First-principles data

With DFT-LDA, we obtain for Hf₃ZrSi₄Se₄ in I4mm (remark: doubtful: it includes the strain energy of another functional's geometry) a mixing energy relative to ZrSiSe and HfSiSe in the P4/nmm structure of 0.123 meV/atom.